Calculated properties

| Crystal | Symmetry | Functional | Remark | Result |
|---|---|---|---|---|
| Ba₂PdPt₃In₄ | P-4m2 | r2SCAN | - | volume-specific absorption cross-section σ_abs/V of a small sphere in H₂O (400–700 nm) 28 μm²/μm³; volume-specific absorption cross-section σ_abs/V of a small sphere in H₂O (700–1350 nm) 5.6 μm²/μm³ |
| Cu₅Zn₄Ga | P4/mmm | r2SCAN | - | free-carrier plasma frequency 8.54 eV; RMS Fermi velocity 12.6 ×10⁵ m/s; product of resistivity and mean free path 8.70 ×10⁻¹⁶ Ω m²; smallest principal plasma frequency 8.00 eV; largest principal value of ωp 8.80 eV; best-axis ρλ 8.13 ×10⁻¹⁶ Ω m² |
| Mg₂Ni₆BC | Fm-3m | r2SCAN | - | average Bader volume per Mg atom 5.4 Å3; average Bader volume per Ni atom 13.9 Å3; average Bader volume per B atom 7.8 Å3; average Bader volume per C atom 8.2 Å3 |
| CaAuGa | Pnma | r2SCAN | - | 5d orbital population per Au atom (occupied states) 9.6; EF-referenced center of mass of the occupied Au 5d partial DOS -5.00 eV; 4s orbital population per Ga atom (occupied states) 1.5; EF-referenced center of mass of the occupied Ga 4s partial DOS -6.23 eV; 4p orbital population per Ga atom (occupied states) 2.8; EF-referenced center of mass of the occupied Ga 4p partial DOS -2.46 eV |
| Ag4InGa | C2/m | r2SCAN | - | free-carrier plasma frequency 7.53 eV; RMS Fermi velocity 11.7 ×10⁵ m/s; product of resistivity and mean free path 10.5 ×10⁻¹⁶ Ω m²; smallest principal plasma frequency 7.02 eV; largest principal value of ωp 8.15 eV; best-axis ρλ 9.06 ×10⁻¹⁶ Ω m² |
| KCeMgBr₆ | P-31c | r²SCAN+U shifted to the HSE06 gap | - | energy at which direct absorption first reaches 1 per micrometre 6.15 eV; theoretical absorption onset relative to the band gap 1.34 eV; energy at which direct absorption first reaches 10 per micrometre 7.12 eV; coefficient of direct absorption for 589 nm light 0.00 per μm; theoretical maximum power conversion efficiency of a 0.5 μm thick solar cell from direct absorption 0.0 % |
| C₉H₆Br₂Cl₂N₄O₂ | P-1 | r²SCAN+rVV10 | - | energy above the convex hull 217 meV per atom; cohesive energy per atom 4.77 eV per atom; ρ 2.32 g cm⁻³ |
| MnPt₈ | I4/mmm | r2SCAN | metallic, and in good metals electrons carry most of the heat | bulk modulus divided by modulus of rigidity 2.99; longitudinal speed of sound 4.29 km/s; transverse elastic wave velocity vt 2.06 km/s; average sound velocity 2.32 km/s; Debye temperature TD 279 K; κL,min 0.77 W m⁻¹ K⁻¹ |
| C₁₄H₁₂Br₂O₂ | P-1 | HSE06 | - | theoretical Eg^dir 3.34 eV; theoretical E_gap with SO coupling 3.31 eV |
| PbMn₂SnO₈ | Cmmm | r²SCAN+U | - | principal component of the electric field gradient at the tin site 6.86 ×10²¹ V/m²; Sn-site field-gradient asymmetry parameter 0.13 |
| V₄WFe | P4/mmm | r2SCAN | - | logarithmic derivative of the magnetic moment with respect to volume 3.85; incompressibility K 179 GPa |
| LaAuSi₂ | Cmcm | r2SCAN | - | mean net atomic charge of La from Bader analysis 1.54 e; mean net atomic charge of Au from Bader analysis -1.38 e; mean net atomic charge of Si from Bader analysis -0.08 e |
| CdInVF₆ | C2 | HSE06 | - | maximum absolute local magnetic moment on V (atomic-sphere integration) 1.55 μB |
| Sc4Bi2PSe | P2/m | r2SCAN | - | N(EF) including spin-orbit coupling 0.42 per eV per atom |
| UZrN₂ | R-3m | r2SCAN | - | ΔHf -1.79 eV per atom |
| Nd₃WO₆(BO₃) | P6₃ | r2SCAN | - | 2p orbital population per O atom (occupied states) 4.9; occupied O 2p band centre relative to the VBM -1.99 eV |